Computed values

Within r2SCAN+rVV10, the reaction As4(g) → As4* (adsorption of a growth species) on clean InAs(110) (1.57 nm² cell) (remark: not checked against measurements) is found to have an adsorption energy E_ads (negative if bound) of -0.80 eV.